When RhRuTe6 [P-1] is calculated with r2SCAN+rVV10, the ratio of absorption cross-section to particle volume for a small sphere suspended in water at wavelengths of 400 to 700 nm is 10 μm²/μm³ and the ratio of absorption cross-section to particle volume for a small sphere suspended in water at wavelengths of 700 to 1350 nm is 3.7 μm²/μm³.
When YAu2Zn2 [No. 139] is calculated with r2SCAN, the ratio of absorption cross-section to particle volume for a small sphere suspended in water at wavelengths of 400 to 700 nm is 24 μm²/μm³ and the ratio of absorption cross-section to particle volume for a small sphere suspended in water at wavelengths of 700 to 1350 nm is 3.9 μm²/μm³.
We ran r2SCAN on YIn2Al [No. 123] and found that its ratio of absorption cross-section to particle volume for a small sphere suspended in water at wavelengths of 400 to 700 nm is 11 μm²/μm³ and its ratio of absorption cross-section to particle volume for a small sphere suspended in water at wavelengths of 700 to 1350 nm is 4.0 μm²/μm³.
We ran r2SCAN on TiRhP [P-62m] and found that its ratio of absorption cross-section to particle volume for a small sphere suspended in water at wavelengths of 400 to 700 nm is 12 μm²/μm³ and its ratio of absorption cross-section to particle volume for a small sphere suspended in water at wavelengths of 700 to 1350 nm is 4.2 μm²/μm³.